First-principles data

| Compound | Space group | System | Method | Remark | Result |
|---|---|---|---|---|---|
| TaPd₂Ni | P4/mmm | -3.6% (001) biaxial strain | EAM (force field) | doubtful: it relaxed to a cell whose proportions differ from the given one's by over 8% | cell volume per atom 14.2 Å^3/atom |
| Na₂CuAsS₄ | I4̄2m | - | r2SCAN+D3(BJ) | doubtful: it includes the strain energy of another functional's geometry | formation energy from the elements -0.66 eV atom⁻¹ |